compound	symmetry	theory	magnetic moment [μB per atom]
lanthanum thorium phosphide La3Th5P8	R-3m	r2SCAN	0.00
intermetallic BaCaPb	P4/nmm	r2SCAN	0.00
Zn14As2S17	Amm2	r2SCAN+rVV10	0.00
Sr2TiSnO6	P21/c	r2SCAN	0.00
Cu3TaTeSe3	R3m	r2SCAN	0.00
LiAc2O2(PO4)	P2/c	r2SCAN+rVV10	0.00
sodium titanium vanadium oxide NaTiVO5	Cc	r2SCAN	0.00
intermetallic BaIn2	Imma	PBEsol	0.00